CrMn₂Fe₅ (#139) | r2SCAN | average interband dielectric loss factor ε″ over the 800–2500 nm band 44